DFT results

* an O vacancy near the interface of nitrided SiO2 on Si(001), 1.2 Å into the amorphous SiO2 from interface 1, total charge 0, reaction: Si-Si + H2 → Si-H + H-Si: HSE06 (remark: one path at one site in one model; not checked against measurements) Ea (forward) 2.36 eV, reverse activation energy 2.17 eV, reaction energy 0.19 eV